[PBEsol+D3(BJ)] Bi3InSe6 (bismuth indium selenide) (No. 36): electron band mass = 0.15 m_0
[DFT (LDA)] Mg2Sn2GeO8 (C2/m), (100) surface, 5.0 Å film: electron affinity (EA) = 4.3 eV
[DFT-r2SCAN] Mg8Ag2In intermetallic (No. 44), (010) surface, 21.3 Å film: γ_surf = 0.8 J/m²
[DFT-r2SCAN] MgLaNi2Si2 (P-3m1), neutral Si vacancy, 24-atom cell: density of states within about 0.4 eV of the Fermi energy = 0.550 states/eV per atom
[DFT-HSE06] Ca2RuH6 (Fm-3m), Sc substituting for Ca, 1 in 8: calculated largest energy gap near the Fermi level = 3.634 eV, calculated energy gap between occupied and unoccupied states = 0.000 eV
[DFT-r2SCAN] YPd9In2 intermetallic (No. 123): density of states within about 0.4 eV of the Fermi energy = 0.651 states/eV per atom
[DFT-HSE06] ScAlGe (I4/mmm), (001) surface, 13.7 Å film: work function = 3.4 eV
[DFT-PBEsol] CaLa2ThN4 (I4/mmm), (100) surface, 10.2 Å film: electron affinity (EA) = 1.8 eV